Mg4Te3Se in P-4m2 was studied in r²SCAN+rVV10, where its bulk modulus equals 41 GPa. Within PBEsol, Zr3Os2Cd2 in I4/mmm is found to have a bulk modulus of 130 GPa. NaHoO2 in R-3m was studied in r2SCAN, where its bulk modulus equals 94 GPa. Within r2SCAN, Ag5AlSn2 in Pmm2 is found to have a bulk modulus of 84 GPa. Within r2SCAN, SnB6 in R-3m is found to have a bulk modulus of 115 GPa. Within r2SCAN, TaW8Re4Si26 in I4/m is found to have a bulk modulus of 233 GPa. Within r2SCAN, La2Cu3O2 in P-3m1 is found to have a bulk modulus of 91 GPa. Within r2SCAN, Ta3Ni11Te2 in I4/mmm is found to have a bulk modulus of 70 GPa. Within r2SCAN, CeZr6Sn16TcO48 in P3 is found to have a bulk modulus of 197 GPa. Within r2SCAN, Ta7Te4Se9 in R3 is found to have a bulk modulus of 54 GPa. Within r2SCAN, Y3Ga3Ir2O12 in Ia-3d is found to have a bulk modulus of 181 GPa. Within r2SCAN, ScZr2As3 in P4/nmm is found to have a bulk modulus of 114 GPa. Within r2SCAN, Li3Au5 in Cmmm is found to have a bulk modulus of 87 GPa. BaLaNi4In4 in P2/m was studied in PBEsol, where its bulk modulus equals 68 GPa. PaB2 in P6/mmm was studied in r2SCAN, where its bulk modulus equals 199 GPa. Within r2SCAN, Ni2IrPt2 in I4mm is found to have a bulk modulus of 254 GPa.